[LC-ωPBE-D3(BJ)/SMD//B3LYP-D4] Sc-O bond-breaking step in the wet etch of Sc(OH)2(H2O)-OSi(OH)3 (cluster model of Sc silicate) by aqueous HF with H3O⁺, 3 more waters included explicitly, 1 mol dm⁻³ etchant with its components already associated, metal first takes up the new ligand (remark: this method missed its lab check; includes the metal's uptake of water; the metal may hold too few waters; forms with a further bridge, which can be much lower, were left out): ΔG of the product complex vs. separated reactants (25 °C) = -121.0 kJ/mol